Calculations on monoclinic Mn₅HgBr₁₂ [C2/m] with r2SCAN+U+rVV10 yield an abs(m_spin) on Mn (SOC) of 4.57 μ_B and a net spin magnetisation including spin-orbit coupling of 5.00 μB per formula unit.
Calculations on C15H17FN2O2 [P-1] with r2SCAN+rVV10 yield a calculated electronic band gap of 3.29 eV.